A neutral V vacancy in V2Pd in Fd-3m (24-atom cell) was studied in GGA-PBEsol (remark: doubtful: the average over energy may be far from the value at the Fermi level itself, and can even change the other way), where its electronic DOS in a window of about ±0.4 eV centered on the Fermi energy equals 1.014 states/eV per atom.
A neutral Ge vacancy (next to 4 Sn) in Sn2SiGe3 in I-4m2 (30-atom cell) was studied in GGA-PBEsol, where its electronic DOS in a window of about ±0.4 eV centered on the Fermi energy equals 0.192 states/eV per atom.
PtFeHf₄ in P4/mcc was studied in BLYP, where its electronic DOS in a window of about ±0.4 eV centered on the Fermi energy equals 1.054 states/eV per atom.
Within GGA-PBEsol, an arsenic-on-germanium substitution (As_Ge) (site 1 of 3) in Rh₅Ge₇ in I4mm (substituted fraction x = 1/21) is found to have an electronic DOS in a window of about ±0.4 eV centered on the Fermi energy of 0.378 states/eV per atom.
Within HSE12, a neutral Ni vacancy (4-fold site) in La2Ni3IrGe4 in P4mm (30-atom cell) is found to have an electronic DOS in a window of about ±0.4 eV centered on the Fermi energy of 0.393 states/eV per atom.
Within r²SCAN, an iron-on-cobalt substitution (Fe_Co) (site 1 of 2) in Co₂Y₅Si in Fmmm (substituted fraction x = 1/8) is found to have an electronic DOS in a window of about ±0.4 eV centered on the Fermi energy of 0.872 states/eV per atom, a near-EF spin polarization of -8.63 %, a total spin magnetic moment of the cell of 5.731 μ_B and a highest spin magnetic moment among all atomic sites of 2.537 μ_B.
Within HSE, Al₇La₆ in R3̄m is found to have an electronic DOS in a window of about ±0.4 eV centered on the Fermi energy of 0.541 states/eV per atom.
A neutral Pd-on-Mo antisite in MoPt6Pd in P4/mmm (32-atom cell) was studied in r²SCAN+SOC, where its electronic DOS in a window of about ±0.4 eV centered on the Fermi energy equals 1.030 states/eV per atom.
PdRuYSi₂ in I4̄m2 was studied in r²SCAN+SOC, where its electronic DOS in a window of about ±0.4 eV centered on the Fermi energy equals 0.418 states/eV per atom.
Y₈Ca in I4/mmm was studied in WC, where its electronic DOS in a window of about ±0.4 eV centered on the Fermi energy equals 1.683 states/eV per atom.
A cadmium-on-titanium substitution (Cd_Ti) in C15 Co₂Ti in Fd3̄m (substituted fraction x = 1/8) was studied in LAK, where its electronic DOS in a window of about ±0.4 eV centered on the Fermi energy equals 1.308 states/eV per atom.
Ni₃CaO₄ in Pm3̄n was studied in SG4, where its electronic DOS in a window of about ±0.4 eV centered on the Fermi energy equals 0.376 states/eV per atom.
Within r²SCAN+rVV10, RuMn₄Nb₅ in P4/mmm is found to have an electronic DOS in a window of about ±0.4 eV centered on the Fermi energy of 0.491 states/eV per atom.
Neutral palladium on the phosphorus site (Pd_P) (4-fold site) in Pd₂Pt₂Ca₂P₃ in I4̄m2 (36 atoms per supercell) was studied in r²SCAN, where its electronic DOS in a window of about ±0.4 eV centered on the Fermi energy equals 0.362 states/eV per atom.
Within r²SCAN+SOC, a zinc-on-gallium substitution (Zn_Ga) in Ga₂Ag₃Sc₂ in C2/m (substituted fraction x = 1/8) is found to have an electronic DOS in a window of about ±0.4 eV centered on the Fermi energy of 0.524 states/eV per atom.
Within HSE, a neutral copper self-interstitial (Cuᵢ) in Ga₉Cu₂Sc₃ in Immm (42 atoms per supercell) is found to have an electronic DOS in a window of about ±0.4 eV centered on the Fermi energy of 0.261 states/eV per atom.
Within rev-vdW-DF2, Pt3Cu2In in Cmmm is found to have an electronic DOS in a window of about ±0.4 eV centered on the Fermi energy of 0.411 states/eV per atom.
Within GGA-PBEsol, Ta5W6Mo in Immm is found to have an electronic DOS in a window of about ±0.4 eV centered on the Fermi energy of 0.600 states/eV per atom, a polycrystalline shear modulus in the Voigt-Reuss-Hill approximation of 101.0 GPa, an E_VRH of 269.5 GPa, a Hill-averaged Poisson ratio of 0.335, an aggregate compressional wave velocity VP of 4.771 km/s and a transverse wave speed cT in a polycrystalline solid of 2.379 km/s.
Neutral platinum on the sulfur site (Pt_S) (site 5 of 8) in Nb₂TiPtS₈ in P3m1 (36 atoms per supercell) was studied in r²SCAN+D3(BJ), where its electronic DOS in a window of about ±0.4 eV centered on the Fermi energy equals 0.391 states/eV per atom.
A germanium-on-arsenic substitution (Ge_As) in Ru₂Sr₂As₂N in C2/m (substituted fraction x = 1/8) was studied in GGA-PBEsol, where its electronic DOS in a window of about ±0.4 eV centered on the Fermi energy equals 0.487 states/eV per atom.
An iridium-on-rhodium substitution (Ir_Rh) (12-fold site) in Ga₄CuRh₃ in C2/m (substituted fraction x = 1/12) was studied in r²SCAN+rVV10, where its electronic DOS in a window of about ±0.4 eV centered on the Fermi energy equals 0.288 states/eV per atom.
FeIr2 in P-3m1 was studied in HSE, where its electronic DOS in a window of about ±0.4 eV centered on the Fermi energy equals 0.706 states/eV per atom, its near-EF spin polarization equals -4.20 % and its highest spin magnetic moment among all atomic sites equals 3.429 μ_B.
A manganese-on-iron substitution (Mn_Fe) in Ir₃FeLa₂P₄ in P4̄m2 (substituted fraction x = 1/4) was studied in HISS, where its electronic DOS in a window of about ±0.4 eV centered on the Fermi energy equals 0.287 states/eV per atom, its near-EF spin polarization equals 4.21 %, its total spin magnetic moment of the cell equals 13.5 μ_B and its highest spin magnetic moment among all atomic sites equals 4.331 μ_B.
Ta2Mo in C2/m was studied in GGA-PBEsol, where its electronic DOS in a window of about ±0.4 eV centered on the Fermi energy equals 0.861 states/eV per atom.